First-principles data

[DD-RSH-CAM] Ca2GeSe4Sn (P2/m): computed largest spacing between adjacent energy levels near the Fermi level = 1.617 eV, computed gap between the highest occupied and lowest unoccupied levels = 1.617 eV